Simulation summary

HSE06 (partly with r2SCAN force constants) + T-matrix and Boltzmann transport run on diamond-cubic Ge, N_Ge, charge -1, no free-carrier scattering, 1e20 defects/cm³, 300 K, relaxation-time approximation (remark: the same calculation in r2SCAN missed its lab check on dopants that give free carriers; from a small supercell, whose images affect the defect strongly; the force constants are rough) finished: phonon frequency at 50% thermal conductivity accumulation = 1.1 THz, phonon mean free path at 50% cumulative thermal conductivity = 610 nm
HSE06 (partly with r2SCAN force constants) + T-matrix and Boltzmann transport run on 4H-CSi, Ir_Si, 4H polytype, hexagonal (h) Si site, charge +1, no free-carrier scattering, 1e20 defects/cm³, 300 K, relaxation-time approximation (remark: the same calculation in r2SCAN missed its lab check on dopants that give free carriers; the defect's scattering is probably a little low; from a small supercell, whose images affect the defect strongly) finished: phonon frequency at 50% thermal conductivity accumulation = 6.2 THz, phonon mean free path at 50% cumulative thermal conductivity = 95 nm
PBEsol (partly with r2SCAN force constants) + T-matrix and Boltzmann transport run on cubic AsGa, I_As, charge +2, no free-carrier scattering, 1e20 defects/cm³, 300 K, relaxation-time approximation (remark: the same calculation in r2SCAN missed its lab check on dopants that give free carriers; the defect's scattering is probably a little low) finished: phonon frequency at 50% thermal conductivity accumulation = 1.2 THz, phonon mean free path at 50% cumulative thermal conductivity = 280 nm
r2SCAN + T-matrix and Boltzmann transport run on zinc-blende GaP in F-43m, N on P's site, neutral, 1e20 defects/cm³, 300 K, relaxation-time approximation (remark: this method missed its lab check) finished: phonon frequency at 50% thermal conductivity accumulation = 1.9 THz, phonon mean free path at 50% cumulative thermal conductivity = 770 nm
HSE06 (partly with r2SCAN force constants) + T-matrix and Boltzmann transport run on cubic InP in F-43m, No. 216, O_P, charge -1, no free-carrier scattering, 1e20 defects/cm³, 300 K, relaxation-time approximation (remark: the same calculation in r2SCAN missed its lab check on dopants that give free carriers; the defect's scattering is probably a little low; from a small supercell, whose images affect the defect strongly) finished: phonon frequency at 50% thermal conductivity accumulation = 1.2 THz, phonon mean free path at 50% cumulative thermal conductivity = 380 nm
HSE06 (partly with r2SCAN force constants) + T-matrix and Boltzmann transport run on B1 MgO, Pb_Mg, neutral, 1e20 defects/cm³, 300 K, relaxation-time approximation (remark: the same calculation in r2SCAN missed its lab check) finished: phonon frequency at 50% thermal conductivity accumulation = 6.7 THz, phonon mean free path at 50% cumulative thermal conductivity = 19 nm
r2SCAN + T-matrix and Boltzmann transport run on α-Al2O3 in R-3c, No. 167, vanadium on the Al site, charge -1, 3 unpaired electrons, no free-carrier scattering, 1e20 defects/cm³, 300 K, relaxation-time approximation (remark: this method missed its lab check on dopants that give free carriers; the defect's scattering is probably a little low; leaves out scattering by the defect's spin or reorientation) finished: phonon frequency at 50% thermal conductivity accumulation = 4.5 THz, phonon mean free path at 50% cumulative thermal conductivity = 58 nm
PBEsol (partly with r2SCAN force constants) + T-matrix and Boltzmann transport run on monoclinic HfO2, Al_Hf, charge -1, no free-carrier scattering, 1e20 defects/cm³, 300 K, relaxation-time approximation (remark: the same calculation in r2SCAN missed its lab check on dopants that give free carriers; the defect's scattering is probably a little low; the host's anharmonic force constants fit less well than usual) finished: phonon frequency at 50% thermal conductivity accumulation = 2.1 THz, phonon mean free path at 50% cumulative thermal conductivity = 40 nm
PBEsol (partly with r2SCAN force constants) + T-matrix and Boltzmann transport run on w-AlN, Cl_i, charge +1, no free-carrier scattering, 1e20 defects/cm³, 300 K, relaxation-time approximation (remark: the same calculation in r2SCAN missed its lab check on dopants that give free carriers; the defect's scattering is probably a little low) finished: phonon frequency at 50% thermal conductivity accumulation = 3.0 THz, phonon mean free path at 50% cumulative thermal conductivity = 420 nm
PBEsol (partly with r2SCAN force constants) + T-matrix and Boltzmann transport run on rutile GeO2 in P42/mnm, No. 136, N_O, charge -1, no free-carrier scattering, 1e20 defects/cm³, 300 K, relaxation-time approximation (remark: the same calculation in r2SCAN missed its lab check on dopants that give free carriers; the defect's scattering is probably a little low) finished: phonon frequency at 50% thermal conductivity accumulation = 3.9 THz, phonon mean free path at 50% cumulative thermal conductivity = 61 nm
HSE06 (partly with r2SCAN force constants) + T-matrix and Boltzmann transport run on zinc-blende AlP in F-43m, No. 216, In_Al, neutral, 1e20 defects/cm³, 300 K, relaxation-time approximation (remark: the same calculation in r2SCAN missed its lab check) finished: phonon frequency at 50% thermal conductivity accumulation = 3.9 THz, phonon mean free path at 50% cumulative thermal conductivity = 84 nm
PBEsol (partly with r2SCAN force constants) + T-matrix and Boltzmann transport run on BN in F-43m, No. 216, O_i, neutral, 1e20 defects/cm³, 300 K, relaxation-time approximation (remark: the same calculation in r2SCAN missed its lab check; from a small supercell, whose images affect the defect strongly) finished: phonon frequency at 50% thermal conductivity accumulation = 8.6 THz, phonon mean free path at 50% cumulative thermal conductivity = 160 nm
PBEsol (partly with r2SCAN force constants) + T-matrix and Boltzmann transport run on ZnInGaO4 in R3m, N on O's site, ordered model, (3 Ga + 1 Zn)-coordinated O site, charge -1, no free-carrier scattering, 1e20 defects/cm³, 300 K, relaxation-time approximation (remark: the same calculation in r2SCAN missed its lab check on dopants that give free carriers; the defect's scattering is probably a little low; the real, disordered material conducts heat much less well) finished: phonon frequency at 50% thermal conductivity accumulation = 1.6 THz, phonon mean free path at 50% cumulative thermal conductivity = 190 nm
PBEsol (partly with r2SCAN force constants) + T-matrix and Boltzmann transport run on β-N4Si3 in P63/m, No. 176, As_i, charge +2, 1 unpaired electron, no free-carrier scattering, 1e20 defects/cm³, 300 K, relaxation-time approximation (remark: the same calculation in r2SCAN missed its lab check on dopants that give free carriers; the defect's scattering is probably a little low; leaves out scattering by the defect's spin or reorientation; this method makes the pure crystal's conductivity far too high; rough, as an atom is too loosely held to be harmonic) finished: phonon frequency at 50% thermal conductivity accumulation = 4.7 THz, phonon mean free path at 50% cumulative thermal conductivity = 150 nm
r2SCAN + T-matrix and Boltzmann transport run on diamond cubic Si, N_i, charge +1, no free-carrier scattering, 1e20 defects/cm³, 300 K, relaxation-time approximation (remark: this method missed its lab check on dopants that give free carriers; rough, as an atom is too loosely held to be harmonic) finished: phonon frequency at 50% thermal conductivity accumulation = 1.7 THz, phonon mean free path at 50% cumulative thermal conductivity = 470 nm
PBEsol (partly with r2SCAN force constants) + T-matrix and Boltzmann transport run on wurtzite InN in P63mc, Sn on In's site, charge +1, no free-carrier scattering, 1e20 defects/cm³, 300 K, relaxation-time approximation (remark: the same calculation in r2SCAN missed its lab check on dopants that give free carriers; the defect's scattering is probably a little low; the host's gap nearly or wholly closes in this functional) finished: phonon frequency at 50% thermal conductivity accumulation = 2.2 THz, phonon mean free path at 50% cumulative thermal conductivity = 220 nm
r2SCAN + T-matrix and Boltzmann transport run on alpha-Ga2O3, Li_i, charge +1, no free-carrier scattering, 1e20 defects/cm³, 300 K, relaxation-time approximation (remark: this method missed its lab check on dopants that give free carriers; the defect's scattering is probably a little low) finished: phonon frequency at 50% thermal conductivity accumulation = 2.5 THz, phonon mean free path at 50% cumulative thermal conductivity = 69 nm
PBEsol (partly with r2SCAN force constants) + T-matrix and Boltzmann transport run on zinc-blende BP in F-43m, interstitial Si, neutral, 1e20 defects/cm³, 300 K, relaxation-time approximation (remark: the same calculation in r2SCAN missed its lab check; from a small supercell, whose images affect the defect strongly) finished: phonon frequency at 50% thermal conductivity accumulation = 2.8 THz, phonon mean free path at 50% cumulative thermal conductivity = 990 nm
PBEsol (partly with r2SCAN force constants) + T-matrix and Boltzmann transport run on bixbyite In2O3, Ga_In, S6-symmetric In site, neutral, 1e20 defects/cm³, 300 K, relaxation-time approximation (remark: the same calculation in r2SCAN missed its lab check) finished: phonon frequency at 50% thermal conductivity accumulation = 1.5 THz, phonon mean free path at 50% cumulative thermal conductivity = 120 nm
HSE06 (partly with r2SCAN force constants) + T-matrix and Boltzmann transport run on c-AsB, Sn_B, charge +1, no free-carrier scattering, 1e20 defects/cm³, 300 K, relaxation-time approximation (remark: the same calculation in r2SCAN missed its lab check on dopants that give free carriers; from a small supercell, whose images affect the defect strongly) finished: phonon frequency at 50% thermal conductivity accumulation = 4.3 THz, phonon mean free path at 50% cumulative thermal conductivity = 210 nm
PBEsol (partly with r2SCAN force constants) + T-matrix and Boltzmann transport run on zinc-blende GeSi, Sn_Si, ordered model, neutral, 1e20 defects/cm³, 300 K, relaxation-time approximation (remark: the same calculation in r2SCAN missed its lab check; the real, disordered material conducts heat much less well) finished: phonon frequency at 50% thermal conductivity accumulation = 1.4 THz, phonon mean free path at 50% cumulative thermal conductivity = 510 nm
HSE06 (partly with r2SCAN force constants) + T-matrix and Boltzmann transport run on rutile O2Sn in P42/mnm, No. 136, Zn_Sn, charge -2, no free-carrier scattering, 1e20 defects/cm³, 300 K, relaxation-time approximation (remark: the same calculation in r2SCAN missed its lab check on dopants that give free carriers; the defect's scattering is probably a little low; the change in the bonds probably reaches beyond the atoms calculated) finished: phonon frequency at 50% thermal conductivity accumulation = 2.8 THz, phonon mean free path at 50% cumulative thermal conductivity = 84 nm
r2SCAN + T-matrix and Boltzmann transport run on zinc-blende AlAs in F-43m, No. 216, Mg_Al, charge -1, no free-carrier scattering, 1e20 defects/cm³, 300 K, relaxation-time approximation (remark: this method missed its lab check on dopants that give free carriers; the defect's scattering is probably a little low) finished: phonon frequency at 50% thermal conductivity accumulation = 1.9 THz, phonon mean free path at 50% cumulative thermal conductivity = 320 nm
PBEsol (partly with r2SCAN force constants) + T-matrix and Boltzmann transport run on wurtzite GaN in P63mc, No. 186, Fe_Ga, charge +1, 4 unpaired electrons, no free-carrier scattering, 1e20 defects/cm³, 300 K, relaxation-time approximation (remark: the same calculation in r2SCAN missed its lab check on dopants that give free carriers; the defect's scattering is probably a little low; leaves out scattering by the defect's spin or reorientation; from a small supercell, whose images affect the defect strongly; sensitive to a small gap between the defect's levels) finished: phonon frequency at 50% thermal conductivity accumulation = 2.2 THz, phonon mean free path at 50% cumulative thermal conductivity = 460 nm
r2SCAN + T-matrix and Boltzmann transport run on C in Fd-3m, interstitial Si, neutral, 2 unpaired electrons, 1e20 defects/cm³, 300 K, relaxation-time approximation (remark: this method missed its lab check; leaves out scattering by the defect's spin or reorientation) finished: phonon frequency at 50% thermal conductivity accumulation = 4.7 THz, phonon mean free path at 50% cumulative thermal conductivity = 1900 nm